DFT results

According to HSE06, Se at the O position (Se_{O}) in baddeleyite-type HfO₂ (charge +1, spin 1/2, on the O site with 3 Hf at a mean 2.08 Å, about C1 symmetry, nucleus: O with 4 Hf at 2.13 to 2.32 Å, 2.93 Å from the atom with the most spin) (remark: this charge is never the stable one) has an atomic p spin population ρ_p (PAW sphere) of 0.014 electrons.